DFT results

crystal, functional, remark, segregation energy from its most stable site in bulk Ir (negative if bound) [eV]
Cu diffusion along the Σ11 (113)[1-10] symmetric tilt grain boundary in fcc Ir, r2SCAN meta-GGA, this method missed its lab check, -0.22